- V2RhC in #160: r²SCAN+SOC formation energy -0.56 eV per atom